Simulation summary

Co₇Ge₆Ti₄ (Im-3m, #229), neutral germanium antisite on the cobalt site (6-fold site), 34-atom supercell, referenced to the pure elements by GGA-PBEsol (remark: doubtful) => defect formation enthalpy ΔH_f 4.55 eV
Ag10Cu2Sn3Sb (Pm), neutral Ag vacancy (site 6 of 10), 32-atom cell, from the pure elements by GGA-PBEsol => defect formation enthalpy ΔH_f 0.44 eV